First-principles data

SiCl4 (Pbcn, no. 60) / r²SCAN / magnetization M: 0.00 μB per atom
Ba2CrS4 (Pnma, no. 62) / HSE / magnetization M: 0.00 μB per atom
Ni2Sc2O5 (P21/c, no. 14) / r2SCAN+U / magnetization M: 0.00 μB per atom
RbKAuBi (Ama2, no. 40) / r2SCAN+rVV10 / magnetization M: 0.00 μB per atom
Ba3RhSe5 (P21/c, no. 14) / r²SCAN / magnetization M: 0.00 μB per atom
BaSrY2S5 (Pbam, no. 55) / r²SCAN / magnetization M: 0.00 μB per atom
Cu4HfO4 (P21/c, no. 14) / r²SCAN / magnetization M: 0.00 μB per atom
Y2Zn2O5 (P-3m1) / r²SCAN / magnetization M: 0.00 μB per atom
Y2Mn3P4 (C2/m) / r2SCAN+rVV10 / magnetization M: 0.00 μB per atom
V2CrNi (Ama2, no. 40) / r²SCAN / magnetization M: 0.18 μB per atom
Li16Cu8V7O28(PO4) (P1, no. 1) / r2SCAN+U / magnetization M: 0.00 μB per atom
SrSnO (P21/m, no. 11) / r²SCAN / magnetization M: 0.00 μB per atom